Calculated properties

When trigonal GeO8Si3 (space group P321, No. 150) (P321 order with 50% unlike pairs) is calculated with PBE+D3 (remark: doubtful: it includes the strain energy of another functional's geometry), the ΔE vs. P3 order is 0.024 meV per atom.